1. ordered BaSe1.5S0.5 (No. 1), conduction-band electrons: HSE06 + SOC highest power factor over relaxation time (300 K) 51 ×10¹⁰ W/(m K² s), highest power factor over relaxation time (600 K) 85 ×10¹⁰ W/(m K² s), highest power factor over relaxation time (900 K) 110 ×10¹⁰ W/(m K² s)